PBEsol on HSE06 geometries gives a vacancy–Ca defect pair (VO–CaGa) in β-gallia (charge 0, spin 1/2, on the O site with 3 Ga at a mean 1.91 Å and the Ga site with 6 O at a mean 2.00 Å, about C1 symmetry, nucleus: O with 4 Ga at 1.86 to 2.07 Å, 1.86 Å from the atom with the most spin) (remark: this charge is never the stable one) a ¹⁷O A_iso of -34.6 MHz, a ¹⁷O anisotropic hfi parameter (A∥ − a)/2 of -6.68 MHz, a ¹⁷O quadrupole coupling constant of -2.62 MHz and an atomic spin population (Voronoi partitioning) of 0.043 electrons.
r2SCAN on HSE06 geometries gives a Sc–F defect pair (ScHf–FO) in monoclinic hafnium dioxide (charge +1, spin 1/2, on the O site with 3 Hf at a mean 2.08 Å, about C1 symmetry, nucleus: Hf with 7 O at 2.04 to 2.23 Å, 2.23 Å from the atom with the most spin) an atomic spin population (Voronoi partitioning) of -0.013 electrons.
DFT (r2SCAN) predicts that an O atom (neighbours Ga at 1.82 Å (which has 4 O), Ga at 1.85 Å (4 O), In at 2.16 Å (6 O); 3.89 Å from the defect) at an O vacancy (charge +2; the missing O was bonded to 1 In and 2 Ga; nearest metals Ga at 2.1 Å, Ga at 2.2 Å, In at 2.9 Å, In at 3.3 Å and Ga at 3.4 Å) in a-InGaO (In:Ga = 1:2) (remark: not checked against measurements; a learned potential made the glass; without the cell's charged background, about 0.2 eV higher per unit of positive charge; with the core hole its sign may differ) has an initial-state O 1s core-level binding energy shift relative to the O average in the defect-free film of 0.34 eV and an initial-state O 1s core-level binding energy shift relative to the same atom in the defect-free structure of 0.88 eV.
RPBE predicts that Re_4 cluster on the clean Ta-terminated θ-TaN(0001) surface (prior to any reaction with the substrate) (remark: the same calculation in r2SCAN+rVV10 missed its lab check) has an E_upright/heaped − E_flat of 2.09 eV.
PBEsol on HSE06 geometries gives vanadium (V, which isn't a vacancy) on Al's site in wurtzite AlN (P63mc) (charge +1, spin 1/2, about Cs symmetry, nucleus: Al with 4 N at 1.87 to 1.92 Å, 3.15 Å from the atom with the most spin, mean of 2 alike) (remark: not a gapped ground state in this method; sensitive to the k-mesh; the isotropic part lacks core polarization) a ²⁷Al isotropic hyperfine coupling constant of 13.0 MHz and an axial part b of the aluminum-27 hyperfine interaction (A∥ = A_iso + 2b) of 1.08 MHz.
DFT (r2SCAN) gives 3C-SiC (F-43m) with Be on 1.56% of the Si sites (7.6×10²⁰ cm⁻³) (periodic array of neutral dopants, at the undoped r2SCAN lattice, site symmetry 3m, no spin-orbit coupling) (remark: not checked against measurements; another form is close in energy, and other methods may prefer it) a Be contribution to the conduction band minimum of 0.3 % and a minority-spin CBM minus majority-spin CBM of 0.004 eV.
HSE06 on r2SCAN geometries predicts that an O atom (bonded to 3 Ga; 3.36 Å from the defect) at an O vacancy (charge 0; the missing O was bonded to 1 In and 2 Ga; nearest metals In at 1.8 Å, Ga at 1.8 Å, Ga at 3.0 Å, Ga at 3.1 Å and Ga at 3.5 Å) in a-InGaO (In:Ga = 1:5) (remark: such values missed their lab check; a learned potential made the glass) has a NQCC C_Q for ¹⁷O of 6.09 MHz.
LC-ωPBE-D3(BJ)/SMD//B3LYP-D4 gives the aqueous oxidation of the Si-H bond of Si(OSiH3)(SiH3)2-H (a cluster model of silicon's native oxide) by H2O2 with HF (3 further explicit waters, etchant at 1 mol/L, its parts already together, multistep oxidation) (remark: this method missed its lab check; the change with temperature is unreliable) a log10 of the Eyring rate constant per bond (s⁻¹) at 80 °C and 1 M preassociated etchant of -7.6.
rev-vdW-DF2 predicts that the SiHF/Pt(111) adsorption system (remark: this method missed its lab check) has a formation energy relative to HF(g), SiH₄(g) and H₂(g) of -3.11 eV.
PBEsol on HSE06 geometries gives a Ti–Sc defect pair (TiHf–ScHf) in ordered Hf₀.₅Zr₀.₅O₂ (Pc, #7) (polar orthorhombic phase, Hf and Zr in alternate (001) planes, charge 0, spin 1/2, about C1 symmetry, nucleus: Hf with 7 O at 2.02 to 2.41 Å, 4.68 Å from the atom with the most spin) (remark: a lower, rearranged state exists) an atomic spin population (Voronoi partitioning) of 0.001 electrons.
r2SCAN+rVV10//rev-vdW-DF2 gives the reaction WOCl4* → WCl4* + O* on Si-terminated tetragonal WSi2(112) precovered with 12.1 O per nm² (1.24 nm² cell) (remark: the same calculation in rev-vdW-DF2 missed its lab check on clean surfaces' barriers; the barrier may be far too high, as the path may not begin at the reactant's lowest pose; the surface itself rearranges; the layer rearranges into a higher form than its reference, and a lower one may exist; may include a further rebuilding of the surface; it binds differently on the clean surface) a ΔE_a,app (covered − clean), with gas-phase reference states of 1.67 eV.
HSE06 ΔSCF on r2SCAN+rVV10 geometries gives a C atom (bonded to 3 H and C; C-C 1.54 Å) of intact adsorbed Ta(NtBu)(NEt2)3 on clean α-Al₂O₃(0001) surface (coverage 0.73 × 10¹⁴ cm⁻²) (remark: its lab check passed, but had no case like this; partly dissociated, with a bond stretched by over 18%) a C 1s core-level binding energy (CLBE, from the surface's pre-adsorption vacuum level, aligned to one measured peak) of 290.47 eV.